Computed values

compound  symmetry  system  functional  remark  result
HfCuCd  P4/nmm, No. 129  -  PBEsol  -  ħω_p (directional average) 3.831 eV; ω_p (basal plane) 4.049 eV; Drude plasma frequency for light polarized along c 3.353 eV; product of resistivity and electron mean free path, averaged over directions 12.67 10⁻¹⁶ Ω m²; resistivity–mean free path product in the basal plane 11.31 10⁻¹⁶ Ω m²; ρλ along the c-axis 16.68 10⁻¹⁶ Ω m²
SrAu2AgAl2  P-3m1, No. 164  -  AM05  doubtful: it includes the strain energy of another functional's geometry  formation energy per atom -0.50 eV atom⁻¹
NaAlP2Se6  C2, No. 5  -  PET-MAD-S 1.6+D3(BJ) (machine-learned potential)  -  arithmetic mean of the Voigt and Reuss shear moduli 15.69 GPa; VRH Young's modulus 39.47 GPa; Hill-averaged Poisson ratio 0.258
Cd3S2Te  Cmc21, No. 36  -  r2SCAN-L  -  formation energy per atom -0.69 eV atom⁻¹
ordered In0.8Al0.2N  Imm2, No. 44  -  r2SCAN  -  distance from Al to its farthest first-shell neighbor 1.978 Å
WRh2Cu  I4/mmm  -  HISS  -  frequency of the lowest Γ-point optical mode (negative values denote imaginary frequencies) 139.9 cm-1
CsLaSeTe  R3m, No. 160  -  r2SCAN  -  static dielectric constant κ 12.0
MgZnIn4O8  F-43m  -2.25% uniaxial strain along [111]  r2SCAN+rVV10  -  computed electronic band gap 2.21 eV
PtNiSi  F-43m, No. 216  on the lattice of PtPdSi  r2SCAN  doubtful  total magnetic moment per atom 0.00 μ_B/atom
In2AlNSb2  I-4m2, No. 119  -  WC  doubtful: it includes the strain energy of another functional's geometry  formation energy per atom 0.16 eV atom⁻¹
SnGeSi  P-3m1, No. 164  +4.5% biaxial strain in the (0001) plane  WC+SOC  -  electronic density of states near the Fermi level (within about 0.2 eV) 0.077 states/eV per atom
hcp indium  -  -  r2SCAN  -  electronic density of states near the Fermi level (within about 0.2 eV) 0.443 states/eV per atom; average v_F 14.71 10⁵ m/s; C11 46.92 GPa; C12 42.06 GPa; C13 34.72 GPa; C33 47.67 GPa
Zr2CSn  R-3m, No. 166  -  vdW-DF2  without LO-TO splitting  highest phonon wavenumber at q = 0 (without LO–TO splitting) 503 cm-1
Ta2Pd  P4/nmm, No. 129  +1.5% shear strain between [001] and [100]  PBEsol  without LO-TO splitting  highest phonon wavenumber at q = 0 (without LO–TO splitting) 191 cm-1
CuAl3As2Te2  P-4m2, No. 115  -  MACE-MPA-0 (machine-learned potential)  -  formation energy per atom -0.41 eV atom⁻¹
CaTaIr2Al  I-4m2, No. 119  -  r2SCAN  -  bulk resistivity at room temperature 43.7 micro-ohm cm